When Zr₃TiAs₄ in P3m1, No. 156 (at 7.5 GPa) is calculated with HSE12, the calculated Eg is 0.00 eV. We ran LDA (VWN) on MgY₂ in I4/mmm, No. 139 and found that its calculated Eg is 0.00 eV. We ran r²SCAN on CaLaZn in I4mm, No. 107 (uniaxially strained by -1.6% along [100]) and found that its calculated Eg is 0.00 eV. We ran HSE06 on PbBPO5 in P3121 and found that its calculated Eg is 6.05 eV. We ran evGW0@r2SCAN on C10H10O4Te2 in P-1 (at 1 GPa) and found that its calculated Eg is 4.70 eV. We ran vdW-DF2 on Sr₃Mg₂Ag₂Bi₄ in P-3m1, No. 164 ((0001) plane strained biaxially by -2.4%) and found that its calculated Eg is 0.00 eV. When Ag₄In₂SnSb in Pm, No. 6 is calculated with HSEsol, the calculated Eg is 0.00 eV. When Fe₃Au₈ in C2/m, No. 12 (ferromagnetic (010) planes stacked antiferromagnetically) is calculated with mBEEF, the calculated Eg is 0.00 eV.